Simulation summary

formula	space group	case	method	remark	result
Sn3GeO8	Cmmm, No. 65	neutral V_O (site 2 of 3), simulation box of 24 atoms	PBEsol	-	average nearest-neighbor outward relaxation at the defect site -0.070 Å; greatest distance moved by any host atom 0.184 Å
Hf2TeSe3	P3m1, No. 156	-	MACE-MPA-0 (machine-learned potential)	doubtful: it includes the strain energy of another functional's geometry	mixing energy relative to HfSe2 and HfTe2 in the P-3m1 structure 4.004 meV/atom
Mo2Ti2CN	I-4m2, No. 119	(100) face, slab thickness = 8.4 Å	vdW-DF-C09	-	electronic DOS in a window of about ±0.2 eV centered on the Fermi energy 0.725 states/eV per atom
CoRuSi2	P2_1, No. 4	-	PBE	-	net magnetization 0.23 μB per atom
Ti4NbZr3Si8	Pmm2, No. 25	-	PBE	-	cell volume per atom 16.1 Å3/atom
rock-salt TaC	Fm-3m	(110) surface, 9.5 Å film	optB88-vdW	-	electronic DOS in a window of about ±0.2 eV centered on the Fermi energy 0.377 states/eV per atom
wurtzite cadmium telluride	P6_3mc, No. 186	(10-10) face, slab thickness = 16.2 Å	PBE	-	mean nearest-neighbor separation 2.817 Å; height difference between the highest and lowest nuclei in the film 13.96 Å; minimum atomic pair distance r_min 2.731 Å
Nb3Ta3P2N4	P1, No. 1	-	PET-OMAD-S (machine-learned potential)	-	bulk modulus B 256 GPa
Ru2TaTi	P4/mmm, No. 123	(110) face, slab thickness = 6.5 Å	PET-OMat-S (machine-learned potential)	-	γ_surf 2.28 J/m2
Li2TiO3 (lithium metatitanate)	C2/c, No. 15	(010) face, slab thickness = 4.3 Å	PBEsol	-	computed direct band gap 2.245 eV
ZrHf3C4	Pm-3m, No. 221	-	SevenNet-l3i5 (machine-learned potential)	-	cell volume per atom 12.7 Å3/atom
SiGe	Pmma, No. 51	neutral V_Ge, 32-atom simulation cell, Ge-rich chemical potentials	PBE	doubtful: it includes the strain energy of another functional's geometry	defect formation enthalpy ΔH_f 2.72 eV